Calculated properties

Calculations on an N dangling bond (backed by three Ga) with O in place of the N near the interface of Al2O3 on GaN(0001) (1.2 Å from the Al₂O₃/N-face GaN(0001̄) interface (interface 2), on the GaN side) with HISS (remark: one site in one model; not checked against measurements) yield a passivation reaction energy (negative if exothermic) exchanging atoms with O2 molecules and N2 molecules (Fermi level at mid-gap of GaN) of -4.19 eV.